Simulation summary

K2Na2HgAs2 (R-3m, no. 166) by DFT (PBEsol) (remark: without LO-TO splitting) → highest Γ-point phonon frequency 237 cm^-1
germania(001) slab (C2/m, no. 12), 10.6 Å film by DFT (PBEsol) → E_surf 0.61 J/m2
TaRhNi4 (F-43m) by optB88-vdW → average volume per atom 12.3 Å3/atom
BaCoAuP (P4/nmm), (100) surface, 5.7 Å film by BEEF-vdW (remark: doubtful: the average over energy may be far from the value at the Fermi level itself, and can even change the other way) → DOS near EF (about ±0.2 eV) 0.592 states/eV per atom
Ru2RhAl3 (P4/mmm, no. 123), neutral Ru-site vacancy (V(Ru)), 24-atom cell, from the pure elements by DFT (r2SCAN) → E_form 1.49 eV
BaAg2BSe4 (I-42m, no. 121) by DFT (r2SCAN) → lattice parameter a 6.873 Å, unit-cell edge length c 7.984 Å
MnFe (P-6m2), Mo substituting for Fe, 1 in 18 by HSE12s → DOS near EF (about ±0.4 eV) 0.572 states/eV per atom
ordered Ga0.25Al0.75Sb (Amm2, no. 38), neutral interstitial Sb (Sb(i)), 32-atom cell, from the pure elements by TM (remark: doubtful: it includes the strain energy of another functional's geometry) → E_form 2.23 eV
DyAl (Pm-3m) by DFT (PBEsol) → average volume per atom 22.5 Å3/atom
Cd5Sn3Se8 (R-3m), neutral Sn-on-Cd antisite (site 2 of 3), 32-atom cell, from the pure elements by GAM (remark: doubtful: it includes the strain energy of another functional's geometry) → E_form 0.37 eV
BaGa2O4 (Cc), Al substituting for Ga (site 1 of 2), 1 in 8 by r2SCAN-L (remark: doubtful: it includes the strain energy of another functional's geometry) → energy of substitution -2.89 eV
HfZrBi (I4mm), neutral Zr vacancy, 27-atom cell, from the pure elements by hybrid DFT (HSE06) (remark: doubtful: it includes the strain energy of another functional's geometry) → E_form 1.78 eV